Crystal & Space group & System & Method & Average surface stress (f$_{xx}$ + f$_{yy}$)/2 (positive in tension) [N/m] \\
\hline
AsPt$_5$Zn & #123 & (100) facet, outermost layer a half-occupied layer of Pt$_2$Zn, subsurface Pt$_3$As & r²SCAN & 1.7 \\
F$_2$O$_9$Pb$_2$Ti$_4$ & #12 & (010) facet, outermost layer F2O9Pb2Ti4, subsurface F2O9Pb2Ti4 & r²SCAN & 0.9 \\
Ni$_5$Si & #65 & (131) facet, outermost layer Ni$_5$Si, subsurface Ni$_5$Si & r²SCAN & 2.9 \\
CoBi3 & P21/c & (011) surface, ending in Bi over Bi and Bi & r²SCAN+rVV10 & 0.3 \\
AgAlSe$_4$Zn$_2$ & #121 & (001) facet, outermost layer a half-occupied layer of Zn, subsurface 2 Se & r²SCAN & -0.1 \\
Pr2Ni5B4 & C2/m & (110) surface, ending in B over Ni & r²SCAN & 2.2 \\
ZnInGaO$_4$ (indium gallium zinc oxide) & #63 & (110) facet, outermost layer ZnGa, subsurface O & r²SCAN & -0.1 \\
AsNbSi & #129 & (001) facet, outermost layer As, subsurface Nb & r²SCAN & 1.9 \\
CrSbSe$_3$ (chromium antimony triselenide) & #62 & (001) facet, outermost layer Se, subsurface Sb & r²SCAN+rVV10 & 0.3 \\
Ag$_2$GeSTe$_2$ & #36 & (110) facet, outermost layer GeTeS, subsurface Ag & r²SCAN+rVV10 & 0.1 \\
N$_{10}$Sc$_5$Zr$_4$ & #12 & (010) facet, outermost layer N10Sc5Zr4, subsurface N10Sc5Zr4 & r²SCAN & 2.9 \\
In$_8$La$_2$Mg & #123 & (001) facet, outermost layer a half-occupied layer of Mg, subsurface 2 In & r²SCAN & 1.6 \\